{"compound": "Hf(OiPr)4 adsorbed on bare W(110)", "system": "coverage 0.67 per nm², intact", "method": "rev-vdW-DF2", "shortest Hf(adsorbate)-W(surface) bond length [Å]": 2.81}